COOH* → CO* + OH* on Ni-terminated δ-Ni2Si(100) (lattice parameters b < a < c) / harmonic transition-state theory on r2SCAN+rVV10//rev-vdW-DF2 (remark: the same calculation in rev-vdW-DF2 missed its lab check on barriers) / log10 k_f(200 °C) in s⁻¹: 11.3 / log10 k_f(300 °C) in s⁻¹: 11.8 / log10 k_f(400 °C) in s⁻¹: 12.1 / lg(k_rev/s⁻¹) at 300 °C, site-normalised, unit coverages: 1.1
a-SiO2 with a surface OH coverage of 4.1 per nm², reaction O-H* + Hf(NMe2)4 → O-Hf(NMe2)3* + HNMe2 (Hf(NMe2)4 = tetrakis(dimethylamido)hafnium) at a full inhibitor layer of pivalic acid (bound by tBuCOOH + OH* → C5H9O2* + H2O; 2.8 per nm²), less one molecule per cell,, in-plane cell area 1.45 nm² / ωB97M-V//r2SCAN+rVV10 (remark: not checked against measurements; from a constrained structure, not a true saddle; one patch of a glass that a learned potential made; the slab has a lower form; the true top may be higher) / E_TS relative to the separated reactants: -0.84 eV / barrier height measured from the adsorbed state: 0.24 eV
thermal ALD of CoSi on Co/Si-terminated CoSi(100) from Co(acac)2, then SiH2I2, doses: 10 Pa for 2 s then 100 Pa for 10 s, with 5 s purges, acac: acetylacetonate / a mean-field microkinetic model on RPBE//rev-vdW-DF2 (worse than guessing on published processes) (remark: this model missed its lab check; growth from the precursor alone may be false; the model has no sink for the precursor's carbon, so any that stays limits growth; some by-products' volatility is assumed; no growth of CoSi; that may be false, as this functional puts deposition too far uphill) / net Co loading per cycle at T = 100 °C: 0.00 atoms/nm² / net Si loading per cycle at T = 100 °C: 0.00 atoms/nm² / net Co loading per cycle at T = 200 °C: 0.00 atoms/nm² / net Si loading per cycle at T = 200 °C: 0.00 atoms/nm² / net Co loading per cycle at T = 300 °C: 0.00 atoms/nm² / net Si loading per cycle at T = 300 °C: 0.00 atoms/nm²
amorphous phase of InGaZnO4 (270 K/ps quench), Zn atom (bonded to 3 O; to 4 O without the defect; 3.75 Å from the defect) at an O vacancy (charge 0; the missing O was bonded to 1 In, 1 Ga and 1 Zn; nearest metals Zn at 1.3 Å, Ga at 2.0 Å, In at 2.4 Å, Ga at 3.2 Å and Ga at 3.5 Å) / r2SCAN (remark: not checked against measurements; a learned potential made the glass; with the core hole its sign may differ) / initial-state Zn 1s core-level binding energy shift relative to the Zn average in the defect-free film: 0.36 eV / initial-state Zn 1s core-level binding energy shift relative to the same atom in the defect-free structure: 0.16 eV
Si2N2O (amorphous), reaction Si-N + HF → Si-F + H-N of one molecule with one Si-N bond, a single 1.75 Å bond taken as typical, Si under attack has 2 Si–O and 2 Si–N bonds, leaving N bridges 3 Si with angles of 131° and 132° to the attacked bond / transition-state theory on r2SCAN+rVV10 (remark: not checked against measurements; a learned potential made the glass; rough, as the saddle's unstable mode wasn't resolved; no tunnelling or back reaction) / log10 of the attempt frequency in s⁻¹ at 900 °C, including the zero-point energy factor: 11.9
m-HfO2(-111)-supported Mo_3 cluster (bare support), most stable horizontal arrangement / r2SCAN+rVV10 (remark: the flat form isn't level) / shortest Mo-Mo internuclear distance in the cluster: 2.16 Å / closest contact with a surface O atom: 2.09 Å / net atomic charge summed over the cluster, Bader method: 0.62 e / cluster-projected net spin moment, Hirshfeld scheme: 0.0 μB / adhesion energy relative to the free cluster frozen in its supported geometry (positive = bound): 5.20 eV
gas-phase dissociation Ge(OH)(OtBu) → Ge(OH) + OtBu / r2SCAN-D4//ωB97X-D3(BJ) (remark: not checked against measurements) / 0 K bond dissociation energy: 3.89 eV
rutile TiO2 with 2 Ti replaced by B and 1 oxygen vacancy in a supercell of 8 formula units, energetically most favorable arrangement found, no external stress, P1 space group, axes of the rutile parent cell with a ≤ b, single-domain fixed-cell response at 0 K / PBEsol (remark: the same calculation in r2SCAN+rVV10 missed its lab check; the rutile cell is probably only metastable; the cell is polar, so this may be a frozen ferroelectric's response; undoped rutile TiO2 comes out much too soft) / smallest principal component of the static permittivity tensor: 29.3 / intermediate principal static relative permittivity: 31.0 / maximum static dielectric eigenvalue ε_max: 42.5